First-principles data

Formula	Space group	Functional	Remark	Result
BaHgAsH	No. 129	HSE03	doubtful: it relaxed to a cell whose proportions differ from the given one's by over 8%; without LO-TO splitting	top optical phonon 763 cm⁻¹
NaAg₂ScCl₆	No. 146	DFT (PBEsol)	doubtful	hole mass (harmonic mean over directions) 2.039 m_e
Tl₃InF₄	No. 107	r2SCAN+rVV10	-	energy of formation -1.88 eV per atom
LaAgOSe	No. 129	DFT-LDA	-	hole mass (harmonic mean over directions) 0.436 m_e